LAK on r2SCAN geometries gives an O atom (bonded to 1 In and 2 Ga; 2.81 Å from the defect) at an O vacancy with one H 2.8 Å away (charge -1; as H on metal; the missing O was bonded to 4 In; the metals nearest to the vacant site are In at 1.7 Å, In at 2.0 Å, In at 2.2 Å, In at 2.4 Å and Ga at 3.4 Å) in amorphous phase of In-Ga-Zn-O with 3:2:1 cation stoichiometry (remark: such values missed their lab check; a learned potential made the glass; it may ionize in a larger cell; metals trap two of the electrons, and in HSE06 such forms are almost never as stable as charge +1) a quadrupole coupling C_Q of ¹⁷O of 4.56 MHz.
HSE06 on r2SCAN geometries predicts that an O atom (bonded to 2 In and 2 Zn; 3.58 Å from the defect) at interstitial H (charge -1; as a hydroxyl; nearest metals Zn at 2.7 Å, In at 2.7 Å, Zn at 2.8 Å, Zn at 3.1 Å and Zn at 3.1 Å) in indium zinc oxide (amorphous, 1 In per 2 Zn) (remark: such values missed their lab check; a learned potential made the glass; it may ionize in a larger cell; metals trap two of the electrons, and in HSE06 such forms are almost never as stable as charge +1; includes a lasting rearrangement of the glass) has a quadrupole coupling C_Q of ¹⁷O of 3.50 MHz.
HSE06 on r2SCAN geometries predicts that an O atom (bonded to 3 In and 1 Zn at 2.09 to 2.33 Å) in indium zinc oxide (amorphous, 2 In per 1 Zn) (quenched structure 8, no defects) (remark: such values missed their lab check; a learned potential made the glass) has a quadrupole coupling C_Q of ¹⁷O of -3.37 MHz.
r2SCAN meta-GGA predicts that an O atom (neighbours Ga at 1.89 Å (which has 4 O), Ga at 1.93 Å (4 O), Ga at 1.94 Å (4 O); 2.22 Å from the defect) at an O vacancy (charge +2; the missing O was bonded to 3 Ga; nearest metals Ga at 2.2 Å, Ga at 2.3 Å, Ga at 2.4 Å, Ga at 2.9 Å and Ga at 3.3 Å) in gallium zinc oxide (amorphous, 5 Ga per 1 Zn) (remark: such values missed their lab check; a learned potential made the glass) has a quadrupole coupling C_Q of ¹⁷O of 7.20 MHz and a field-gradient asymmetry η of 0.19.
LAK on r2SCAN geometries predicts that an O atom (bonded to 1 In, 2 Ga and 1 Zn; 3.00 Å from the defect) at interstitial H (charge -1; as a hydroxyl; nearest metals Zn at 2.2 Å, In at 2.4 Å, In at 2.6 Å, In at 2.8 Å and Ga at 3.3 Å) in amorphous In-Ga-Zn oxide (In:Ga:Zn = 2:3:1) (remark: such values missed their lab check; a learned potential made the glass; metals trap two of the electrons, and in HSE06 such forms are almost never as stable as charge +1) has a quadrupole coupling C_Q of ¹⁷O of 6.16 MHz.
r2SCAN meta-GGA predicts that an O atom (bonded to 3 Ga at 1.84 to 1.94 Å) (the highest in coupling of 3 such) in amorphous Ga2O3 (quenched structure 5, no defects) (remark: such values missed their lab check; a learned potential made the glass) has a quadrupole coupling C_Q of ¹⁷O of 4.41 MHz and a field-gradient asymmetry η of 0.42.
LAK on r2SCAN geometries gives an O atom (bonded to 1 Ga and 2 Zn; 2.99 Å from the defect) at an O vacancy holding one H (charge -1; as H on metal; the missing O was bonded to 2 Ga and 1 Zn; nearest metals Ga at 1.6 Å, Zn at 1.8 Å, Ga at 3.1 Å, Zn at 3.4 Å and Ga at 3.5 Å) in gallium zinc oxide (amorphous, 2 Ga per 1 Zn) (remark: such values missed their lab check; a learned potential made the glass; metals trap two of the electrons) a quadrupole coupling C_Q of ¹⁷O of 4.65 MHz.
r2SCAN meta-GGA gives an O atom (bonded to 1 In and 2 Ga; 3.14 Å from the defect) at an O vacancy holding one H (charge -1; as H on metal; the missing O was bonded to 3 Ga; nearest metals Ga at 1.9 Å, Ga at 2.2 Å, Ga at 2.5 Å, Ga at 2.5 Å and Ga at 2.9 Å) in indium gallium oxide (amorphous, 1 In per 2 Ga) (remark: such values missed their lab check; a learned potential made the glass; metals trap two of the electrons, and in HSE06 such forms are almost never as stable as charge +1; includes a lasting rearrangement of the glass) a quadrupole coupling C_Q of ¹⁷O of -5.29 MHz and a field-gradient asymmetry η of 0.43.
HSE06 on r2SCAN geometries predicts that an O atom (bonded to 4 In at 2.15 to 2.63 Å) in indium zinc oxide (amorphous, 5 In per 1 Zn) (quenched structure 5, no defects) (remark: such values missed their lab check; a learned potential made the glass) has a quadrupole coupling C_Q of ¹⁷O of 3.69 MHz.
r2SCAN meta-GGA gives an O atom (bonded to 2 In and 1 Ga; 2.79 Å from the defect) at an O vacancy (charge 0; the missing O was bonded to 4 In; nearest metals In at 1.7 Å, In at 1.9 Å, In at 2.3 Å, In at 2.4 Å and Ga at 3.5 Å) in amorphous In-Ga oxide (In:Ga = 2:1) (remark: such values missed their lab check; a learned potential made the glass; it may ionize in a larger cell) a quadrupole coupling C_Q of ¹⁷O of 3.41 MHz and a field-gradient asymmetry η of 0.34.
LAK on r2SCAN geometries predicts that an O atom (bonded to 2 In, 1 Ga and 1 Zn; 3.46 Å from the defect) at an O vacancy (charge +2; the missing O was bonded to 1 In, 1 Ga and 2 Zn; nearest metals Zn at 1.9 Å, Ga at 2.0 Å, Zn at 2.4 Å, In at 2.5 Å and Ga at 3.2 Å) in amorphous InGaZnO4 (remark: such values missed their lab check; a learned potential made the glass) has a quadrupole coupling C_Q of ¹⁷O of -1.37 MHz.
LAK on r2SCAN geometries gives an O atom (bonded to 3 Ga; 3.06 Å from the defect) at an O vacancy (charge 0; the missing O was bonded to 3 In and 1 Ga; nearest metals Ga at 1.6 Å, In at 1.8 Å, In at 2.6 Å, In at 2.7 Å and Ga at 3.2 Å) in amorphous In-Ga-Zn oxide (In:Ga:Zn = 1:4:1) (remark: such values missed their lab check; a learned potential made the glass) a quadrupole coupling C_Q of ¹⁷O of 4.64 MHz.
HSE06 on r2SCAN geometries predicts that an O atom (bonded to 1 Ga and 3 Zn at 1.92 to 2.00 Å) in amorphous Ga-Zn oxide (Ga:Zn = 1:1) (defect-free, quenched sample 3) (remark: such values missed their lab check; a learned potential made the glass) has a quadrupole coupling C_Q of ¹⁷O of -1.94 MHz.
LAK on r2SCAN geometries predicts that an O atom (bonded to 3 Ga; 3.11 Å from the defect) at interstitial H (charge -1; as a hydroxyl; nearest metals Ga at 2.3 Å, Ga at 2.5 Å, Ga at 2.6 Å, Ga at 2.7 Å and Ga at 2.9 Å) in indium gallium oxide (amorphous, 1 In per 5 Ga) (remark: such values missed their lab check; a learned potential made the glass; metals trap two of the electrons, and in HSE06 such forms are almost never as stable as charge +1; includes a lasting rearrangement of the glass) has a quadrupole coupling C_Q of ¹⁷O of 5.59 MHz.
LAK on r2SCAN geometries predicts that an O atom (bonded to 2 Ga and 1 Zn; 3.36 Å from the defect) at interstitial H (charge +1; as a hydroxyl; nearest metals Ga at 2.3 Å, Ga at 2.6 Å, In at 2.7 Å, Ga at 2.8 Å and In at 3.0 Å) in amorphous phase of In-Ga-Zn-O with 1:2:1 cation stoichiometry (remark: such values missed their lab check; a learned potential made the glass) has a quadrupole coupling C_Q of ¹⁷O of 3.88 MHz.
r2SCAN meta-GGA gives an O atom (bonded to 2 In and 1 Zn; 3.17 Å from the defect) at an O vacancy holding one H (charge +1; as H on metal; the missing O was bonded to 1 Ga and 2 Zn; nearest metals Ga at 1.9 Å, Zn at 1.9 Å, Zn at 2.5 Å, Ga at 3.3 Å and Zn at 3.4 Å) in amorphous phase of In-Ga-Zn-O with 1:1:2 cation stoichiometry (remark: such values missed their lab check; a learned potential made the glass) a quadrupole coupling C_Q of ¹⁷O of 5.30 MHz and a field-gradient asymmetry η of 0.62.
LAK on r2SCAN geometries gives an O atom (bonded to 1 Ga and 3 Zn; 2.79 Å from the defect) at an O vacancy holding one H (charge -1; as H on metal; the missing O was bonded to 2 Ga and 1 Zn; nearest metals Ga at 1.4 Å, Ga at 1.6 Å, Zn at 1.7 Å, Zn at 3.2 Å and Zn at 3.3 Å) in gallium zinc oxide (amorphous, 1 Ga per 5 Zn) (remark: such values missed their lab check; a learned potential made the glass; it may ionize in a larger cell; metals trap two of the electrons, and in HSE06 such forms are almost never as stable as charge +1) a quadrupole coupling C_Q of ¹⁷O of 2.77 MHz.
LAK on r2SCAN geometries predicts that an O atom (bonded to 3 In, 1 Ga and 1 Zn; to 2 In and 1 Ga without the defect; 3.88 Å from the defect) at an O vacancy (charge +2; the missing O was bonded to 3 In and 1 Zn; nearest metals In at 2.1 Å, In at 2.4 Å, In at 2.7 Å, Zn at 2.8 Å and Zn at 3.4 Å) in amorphous In-Ga-Zn oxide (In:Ga:Zn = 2:1:3) (remark: such values missed their lab check; a learned potential made the glass; includes a lasting rearrangement of the glass) has a quadrupole coupling C_Q of ¹⁷O of -1.93 MHz.
r2SCAN meta-GGA gives an O atom (bonded to 2 In and 1 Ga at 1.82 to 2.17 Å) (the higher in coupling of 2 such) in indium gallium oxide (amorphous, 3 In per 1 Ga) (quenched structure 6, no defects) (remark: such values missed their lab check; a learned potential made the glass) a quadrupole coupling C_Q of ¹⁷O of 6.24 MHz and a field-gradient asymmetry η of 0.03.
HSE06 on r2SCAN geometries predicts that an O atom (bonded to 1 In and 2 Ga; 2.91 Å from the defect) at an O vacancy holding one H (charge +1; as H on metal; the missing O was bonded to 2 In and 2 Ga; nearest metals Ga at 1.6 Å, In at 2.2 Å, In at 2.3 Å, Ga at 2.6 Å and Ga at 3.6 Å) in amorphous In-Ga oxide (In:Ga = 1:1) (remark: such values missed their lab check; a learned potential made the glass) has a quadrupole coupling C_Q of ¹⁷O of 6.24 MHz.
LAK on r2SCAN geometries predicts that an O atom (of a hydroxyl; neighbours Ga at 1.92 Å (which has 4 O), Zn at 2.05 Å (4 O), Zn at 2.16 Å (4 O); H at 1.005 Å; 1.01 Å from the defect) at an O vacancy holding two H (charge +2; as one H on metal and a hydroxyl; the missing O was bonded to 4 Zn; nearest metals Zn at 1.8 Å, Zn at 2.1 Å, Zn at 2.7 Å, Zn at 2.9 Å and Ga at 3.5 Å) in amorphous In-Ga-Zn oxide (In:Ga:Zn = 1:3:6) (remark: such values missed their lab check; a learned potential made the glass) has a quadrupole coupling C_Q of ¹⁷O of -4.61 MHz and a field-gradient asymmetry η of 0.18.